Simulation summary

With PBEsol, we obtain for the ordered Mg0.5Zn0.5O(11-20) surface in R3m, No. 160 (film thickness 4.9 Å) a surface energy of 1.27 J/m².

Calculations on the PtCoGeSi(010) surface in Pmc2_1, No. 26 (film thickness 6.0 Å) with PBEsol yield a surface energy of 2.03 J/m².

Calculations on the alpha-CsHF2(100) surface in I4/mcm, No. 140 (film thickness 6.1 Å) with PBEsol yield a surface energy of 0.16 J/m².

With PBEsol, we obtain for the ordered CoGe0.5Si0.5(100) surface in C2/m, No. 12 (film thickness 11.6 Å) (remark: doubtful: it includes the strain energy of another functional's geometry) a surface energy of 2.03 J/m².

With LDA, we obtain for the AlGa2In2As5(11-20) surface in R3m, No. 160 (film thickness 6.2 Å) (remark: doubtful: it includes the strain energy of another functional's geometry) a surface energy of 0.75 J/m².

With PBEsol, we obtain for the ordered ZnS0.25Se0.75(11-20) surface in R3m, No. 160 (film thickness 7.9 Å) a surface energy of 0.41 J/m².

With PBEsol, we obtain for the Hg2Mg(001) surface in I4/mmm, No. 139 (film thickness 8.8 Å) a surface energy of 0.74 J/m².

With r2SCAN, we obtain for the (10-10) surface of CoNiSi4 in R-3m (4.4 Å film) a surface energy of 1.91 J/m².

Calculations on the (11-20) surface of ilmenite-type ZnTiO3 in R-3 (7.6 Å film) with PBE (remark: doubtful: it includes the strain energy of another functional's geometry) yield a surface energy of 0.87 J/m².

Calculations on the WP(11-20) surface in P-6m2, No. 187 (film thickness 9.6 Å) with MACE-MPA-0 (machine-learned potential) yield a surface energy of 2.20 J/m².

Calculations on the Ru2HfSc(110) surface in P4/mmm, No. 123 (film thickness 4.6 Å) with PET-OMAD-S (machine-learned potential) yield a surface energy of 2.11 J/m².

With PBEsol, we obtain for the wurtzite ZnSe(10-10) surface (film thickness 10.4 Å) a surface energy of 0.37 J/m². Experiment gives ZnSe (F-43m) a surface energy of 0.6 J/m² ((110) face, fracture energy, fracture experiments).

Calculations on the (100) surface of LaMnSi in P4/nmm (10.0 Å film) with AM05 (remark: doubtful: it includes the strain energy of another functional's geometry) yield a surface energy of 1.45 J/m².

With PBEsol, we obtain for the Cd2BaSb2(10-11) surface in P-3m1, No. 164 (film thickness 11.0 Å) a surface energy of 0.33 J/m².

With PBEsol, we obtain for the CdCa3O4(110) surface in P4/mmm, No. 123 (film thickness 7.1 Å) a surface energy of 0.71 J/m².

With MACE-MPA-0 (machine-learned potential), we obtain for the Cu3Ni(010) surface in C2/m, No. 12 (film thickness 6.3 Å) a surface energy of 1.72 J/m².

With PET-OMat-S (machine-learned potential), we obtain for the MnCrTe2(11-20) surface in P-3m1, No. 164 (film thickness 8.2 Å) a surface energy of 0.44 J/m².

With PW91, we obtain for the (11-20) surface of Si2CGe in R3m (7.1 Å film) (remark: doubtful: it includes the strain energy of another functional's geometry) a surface energy of 1.15 J/m².

With PBE, we obtain for the ordered Ga0.5Al0.5P(11-20) surface in R3m, No. 160 (film thickness 7.8 Å) a surface energy of 0.81 J/m².

Calculations on the ZnScInO4(11-20) surface in R3m, No. 160 (film thickness 8.5 Å) with SevenNet-0 (machine-learned potential) yield a surface energy of 0.97 J/m².

Calculations on the LuYO3(11-20) surface in P3m1, No. 156 (film thickness 3.6 Å) with SevenNet-0 (machine-learned potential) yield a surface energy of 1.20 J/m².

With SCAN, we obtain for the PtFeSi2(001) surface in P2_1, No. 4 (film thickness 14.1 Å) (remark: doubtful: it includes the strain energy of another functional's geometry) a surface energy of 1.76 J/m².

Calculations on the FeB-type HfSi(100) surface in Pnma, No. 62 (film thickness 13.8 Å) with RPBE (remark: doubtful: it includes the strain energy of another functional's geometry) yield a surface energy of 2.40 J/m².

With PBEsol, we obtain for the (001) surface of In in Fm-3m (7.2 Å film) (remark: doubtful: it includes the strain energy of another functional's geometry) a surface energy of 0.45 J/m². When In (I4/mmm) is measured, the mean surface energy is 0.63 J/m² (generally measured just below melting point).

Calculations on the CrTiO4(100) surface in Pmn2_1, No. 31 (film thickness 7.3 Å) with PBEsol yield a surface energy of 1.26 J/m².

Calculations on the (010) surface of Ni2GeSi in P21/m (5.1 Å film) with PBE yield a surface energy of 1.52 J/m².

With PBEsol, we obtain for the (111) surface of fluorite-type Al2Cu in Fm-3m (13.2 Å film) a surface energy of 1.40 J/m².

With PBE, we obtain for the zincblende HgSe(110) surface in F-43m, No. 216 (film thickness 4.4 Å) a surface energy of 0.09 J/m².

Calculations on the ordered Ga0.8Al0.2As(100) surface in I-4, No. 82 (film thickness 13.5 Å) with PBE+D4 (remark: doubtful: it includes the strain energy of another functional's geometry) yield a surface energy of 1.15 J/m².

Calculations on the Zr2N2O(001) surface in Pnma, No. 62 (film thickness 4.2 Å) with PBEsol yield a surface energy of 2.29 J/m².

Calculations on the TiSrBaO4(100) surface in I4mm, No. 107 (film thickness 9.8 Å) with SevenNet-l3i5 (machine-learned potential) yield a surface energy of 0.92 J/m².

Calculations on the ordered Hf0.5Zr0.5O2(010) surface in Pmmn, No. 59 (film thickness 8.9 Å) with PBE (remark: doubtful: it includes the strain energy of another functional's geometry) yield a surface energy of 1.37 J/m².